Within HSE06 ΔSCF on r2SCAN+rVV10 geometries, a C atom (bonded to N and 3 C) of intact adsorbed Ta(NtBu)(NMe2)3 on hydroxyl-terminated α-Al₂O₃(0001) at a bridging OH coverage of 15.3 nm⁻² (adsorbate coverage of 0.73 per nm²) (remark: its lab check passed, but had no case like this) is found to have a core-level C 1s binding energy (from the vacuum level of the adsorbate-free surface, calibrated to one measured line) of 290.01 eV.